First-principles data

| Crystal | Symmetry | Method | Calculated smallest direct gap [eV] |
|---|---|---|---|
| BaCaZnP2 | Cmc21 | HSE12s+SOC | 1.355 |